Calculated properties

When Ba₂PuRuO₆ [Fm3̄m, cubic] is calculated with DFT-r2SCAN, the site moments (Pu) is 3.43 μB, the site moments (Ru) is -1.07 μB and the site moments (O) is -0.11 μB. When Sc₃Pt₂AuIn₃ [P6̄2m, hexagonal] is calculated with DFT-r2SCAN, the plasma frequency is 3.72 eV, the rms Fermi velocity is 5.17 ×10⁵ m/s, the resistivity times mean free path is 20.1 ×10⁻¹⁶ Ω m², the lowest plasma frequency is 2.30 eV, the highest plasma frequency is 5.57 eV and the resistivity times mean free path along best axis is 10.1 ×10⁻¹⁶ Ω m². When Ag₃MnPd₃O₈ [C2/m, monoclinic] is calculated with DFT-r2SCAN, the elastic constant (C44) is 9.4 GPa, the elastic constant (C55) is 9.1 GPa, the elastic constant (C66) is 36.5 GPa, the elastic constant (C15) is -13.6 GPa, the elastic constant (C25) is -11.3 GPa and the elastic constant (C35) is -32.3 GPa. When YSc₂In₉ [P4/mmm, tetragonal] is calculated with DFT-r2SCAN, the resistivity times mean free path along worst axis is 12.7 ×10⁻¹⁶ Ω m².